{"compound": "thermal ALD of Ir on Ir(111) from Ir(acac)(CO)2, then CH3OH", "system": "doses: 10 Pa for 2 s then 100 Pa for 10 s, with 5 s purges, acac: acetylacetonate", "method": "a mean-field microkinetic model on optB88-vdW//rev-vdW-DF2 (worse than guessing on published processes)", "remark": "this model missed its lab check; the model has no sink for the precursor's carbon, so any that stays limits growth; no growth of Ir, with solid C favoured; that may be false, as this functional puts deposition too far uphill", "net number of Ir atoms deposited per unit area per cycle at 100 °C [atoms/nm²]": 0.00, "net number of Ir atoms deposited per unit area per cycle at 200 °C [atoms/nm²]": 0.00}
{"compound": "Ir(CH2CHCH2)(CO)3–purge–SiH3N(CH3)2–purge sequence for thermal ALD of IrSi on the Si-terminated IrSi(011) substrate (lattice constants b < a < c)", "system": "doses: 10 Pa for 2 s then 100 Pa for 10 s, with 5 s purges", "method": "a mean-field microkinetic model on optB88-vdW//rev-vdW-DF2 (worse than guessing on published processes)", "remark": "this model missed its lab check; growth from the precursor alone may be false; the model has no sink for the precursor's carbon, so any that stays limits growth; unlimited, CVD-like growth from an endless supply of gas, off the film's composition, with solid C favoured", "net number of Ir atoms deposited per unit area per cycle at 400 °C [atoms/nm²]": 640, "net number of Si atoms deposited per unit area per cycle at 400 °C [atoms/nm²]": 1100}